First-principles data

Sn2GeSi (R3m) | PET-OMAD-S (machine-learned potential) | elastic constant C44: 22.06 GPa | Poisson's ratio (Hill): 0.295 | empirical-model Hv: 3.814 GPa | polycrystalline longitudinal sound velocity: 4.135 km s⁻¹ | v_t (polycrystal): 2.231 km s⁻¹ | θ_D^el: 245.1 K
AlFeMo (I4mm) | EAM (force field) | elastic constant C44: 64.11 GPa | Poisson's ratio (Hill): 0.343 | polycrystalline longitudinal sound velocity: 4.727 km s⁻¹ | v_t (polycrystal): 2.313 km s⁻¹ | θ_D^el: 317.9 K